First-principles data

| Crystal | Space group | System | Theory | Remark | Result |
|---|---|---|---|---|---|
| NiTeSe | P3m1 | [0001] axis strained by +2%, remaining dimensions unchanged | PW91 | - | mean density of states in a window of roughly ±0.2 eV centred on EF 0.484 states/eV per atom; average vF 5.126 10⁵ m/s; E_strained − E_unstrained 1.069 meV per atom; longitudinal stress in uniaxial tension (+) or compression (−) 0.932 GPa |
| BaCd2Sb2 | P-3m1 | - | SCAN | doubtful | mean density of states in a window of roughly ±0.2 eV centred on EF 0.040 states/eV per atom |
| NiPdSi2 | P21 | +4.5% biaxial strain in the (100) plane | PBEsol | - | mean density of states in a window of roughly ±0.2 eV centred on EF 0.241 states/eV per atom; E_strained − E_unstrained 17.23 meV per atom; avg. in-plane stress (+ = tension) 2.805 GPa |
| bcc La | - | under an applied pressure of 2 GPa | SCAN | - | mean density of states in a window of roughly ±0.2 eV centred on EF 2.635 states/eV per atom; average vF 3.178 10⁵ m/s |
| rock-salt LaSe | Fm-3m | at 3 GPa | rev-vdW-DF2 | - | mean density of states in a window of roughly ±0.2 eV centred on EF 0.510 states/eV per atom; average vF 8.300 10⁵ m/s |
| L12 AgPt3 | Pm-3m | - | PBEsol | doubtful | mean density of states in a window of roughly ±0.2 eV centred on EF 0.909 states/eV per atom |
| Al2CuIr | P4/mmm | (100)-plane biaxial strain: -3%, cell clamped out of plane | r²SCAN | - | mean density of states in a window of roughly ±0.2 eV centred on EF 0.259 states/eV per atom |
| SnReWSe6 | Cm | (001) biaxial strain, ε = +1% | LDA | doubtful | mean density of states in a window of roughly ±0.2 eV centred on EF 0.347 states/eV per atom |